Q: What does r2SCAN+rVV10 give for orthorhombic FeGe4O4 [Ibam, No. 72]?
A: The density of states within about 0.4 eV of the Fermi energy is 0.287 states/eV per atom.